Calculated properties

Task: estimate the PBEsol + Landauer transport result for Ti at the Σ3(112)[1-10] symmetric tilt GB in fcc Rh (sitting substitutionally on Rh positions, solute excess counted as 5.65 solute atoms per nm²) (remark: the same calculation in r2SCAN missed its lab check on pure metals' clean boundaries; may not be converged).
Answer: additional specific resistance due to the solute 0.192 fΩ m², ASR (area-specific resistance) 0.577 fΩ m², mean electron reflection probability 57.0 % and area-normalized Landauer conductance 0.9875 ×10¹⁵ S/m²

Task: estimate the PBEsol + Landauer transport result for the CsCl-type NiAl Σ3 (111)[1-10] symmetric tilt boundary with Ta replacing Al (solute coverage 3.52 atoms/nm²) (remark: the same calculation in r2SCAN missed its lab check on pure metals' clean boundaries; may not be converged).
Answer: additional specific resistance due to the solute 0.819 fΩ m², ASR (area-specific resistance) 1.50 fΩ m², mean electron reflection probability 61.9 % and area-normalized Landauer conductance 0.4130 ×10¹⁵ S/m²